Calculated properties

When Zr4O4Te3S [R3, rhombohedral] is calculated with MACE-MPA-0 (machine-learned potential), the formation enthalpy is -2.2 eV/atom. When ordered Na0.5Li0.5AlSe2 [C2221, orthorhombic] is calculated with PBEsol+D3 (remark: doubtful: it includes the strain energy of another functional's geometry), the formation enthalpy is -1.0 eV/atom. When Ti2Ta2NbVC6 [Amm2, orthorhombic] is calculated with GGA-PBEsol, the formation enthalpy is -0.7 eV/atom. When an ultrathin sheet of ordered Sb2Se1.5Te1.5 is calculated with PBEsol+D3(BJ) (remark: doubtful: it includes the strain energy of another functional's geometry), the formation enthalpy is 0.0 eV/atom. When Ga3AsN2 [Cmc21, orthorhombic] is calculated with DFT-LDA (remark: doubtful: it includes the strain energy of another functional's geometry), the formation enthalpy is -0.5 eV/atom. When La3YN4 [Pm-3m] is calculated with GGA-PBEsol, the formation enthalpy is -1.5 eV/atom. We ran DFT-LDA on MoReS4 [Pmma] (remark: doubtful: it includes the strain energy of another functional's geometry) and found that its formation enthalpy is -0.8 eV/atom. When NaSrPbLaTi4O12 [P-42m, tetragonal] is calculated with r2SCAN+rVV10, the formation enthalpy is -3.2 eV/atom. When NiCuSe2S2 [P2/m] is calculated with GGA-PBEsol, the formation enthalpy is -0.2 eV/atom. When Ge2C3Si3 [P3m1, trigonal] is calculated with GGA-PBE, the formation enthalpy is 0.2 eV/atom. When an ultrathin sheet of ordered W0.5Mo0.5Te2 [Pm, monoclinic] (1 layer thick) is calculated with PBE+D3(BJ), the formation enthalpy is 0.0 eV/atom. When Na7Al3O8 [P-1, triclinic] is calculated with SevenNet-0+D3(BJ) (machine-learned potential), the formation enthalpy is -2.3 eV/atom.